Calculated properties

Compound, Space group, Case, Functional, Calculated minimum vertical band gap [eV]
KO, Cmce, +1.5% uniaxial strain along [100], B1WC, 3.914